How well do first-principles methods describe Hf2Ni (I4/mcm)?

Superconducting temperature. Calculations give 0.33 K with PBEsol + SOC, 0 K with r2SCAN, 1.7 K with anisotropic Eliashberg theory in PBEsol, 0.41 K with PBEsol + SOC, by Allen and Dynes formula, 1.6 K with isotropic Eliashberg theory in PBEsol and 0.4 K with PBEsol + SOC, by McMillan's formula. Measurements give 0.87 K (C16).

Lattice constant c. Calculations give 5.232 Å with r2SCAN and 5.139 Å with PBEsol. Measurements give 5.252 Å.